crystal & space group & functional & n-type DOS effective mass [m_0] & effective DOS N$_c$ (T = 300 K) [per cm³] & energy of the next same-spin conduction band above the lowest conduction band [eV] & m$_h$* [m_0] & hole density-of-states effective mass [m_0] & effective density of states at the valence band edge at 300 K [per cm³] \\
\hline
ZnNi$_3$(P$_2$O$_7$)$_2$ & #14 & r2SCAN+U & 22 & 2.5e+21 & 0.21 & 16 & 14 & 1.3e+21 \\